DFT results

Calculations on the reaction Si-N + HBr → Si-Br + H-N of one molecule with one Si-N bond in glassy Si₄O₅N₂ (for one typical Si–N bond of length 1.73 Å, Si bound to 2 O and 2 N, departing N bound to 3 Si, Si–N–Si angles of 123° and 125° to this bond) with r2SCAN+rVV10 (remark: a learned potential made the glass; rough, as the saddle's unstable mode wasn't resolved; the attacked bond doesn't fully break) yield a zero-point energy correction to the transition-state energy relative to the free gas and the empty glass of 0.04 eV.
Calculations on the reaction In-O + NH3 → In-NH2 + H-O of one molecule with one In-O bond in amorphous In2O3 (at one 2.15 Å bond picked for a low product, with the attacked In bonded to 6 O, and the leaving O to 4 In at angles of 95°, 103° and 124° to the bond) with r2SCAN+rVV10 (remark: a learned potential made the glass; other bonds change too; leaves out any barrier to the bond's final parting) yield a zero-point energy correction to the transition-state energy relative to the free gas and the empty glass of 0.01 eV.
Calculations on the etch step (*O)SiF3 + Cl(g) → *O• + SiClF3(g) (Cl• breaking the last Si-O back bond, from the Si side; once the site has reacted with 1 HF) on α-quartz SiO2(0001) with 9.7 F per nm² (1.44 nm² cell) with r2SCAN+rVV10 (remark: without the halogen atom's spin-orbit coupling) yield a ZPE(TS) − ZPE(separated reactants) of -0.04 eV, a ΔZPE_ads (before reaction) of 0.01 eV and a ZPE(separated products) − ZPE(separated reactants) of -0.04 eV.
Calculations on the etch step (*Ge)GeF3 + Br(g) → *Ge• + GeBrF3(g) (Br• breaking the last Ge-Ge back bond; once the site has reacted with 2 F2) on Ge(110) with one F on each top Ge atom (in-plane supercell area: 1.36 nm2) with r2SCAN+rVV10 (remark: without the halogen atom's spin-orbit coupling) yield a ZPE(TS) − ZPE(separated reactants) of -0.01 eV and a ΔZPE_ads (before reaction) of 0 eV.